Task: estimate the r2SCAN result for Hf3Zr2Ni2 (C2/m, No. 12).
Answer: unscreened plasma energy of free electrons 2.89 eV, least unscreened plasma energy over polarisations 2.43 eV, lowest plasmon 17.08 eV, plasmonic quality −ε1/ε2 at 633 nm 0.14, sunlight absorbed by an opaque piece 41 % and daylight through a 10 nm film 22 %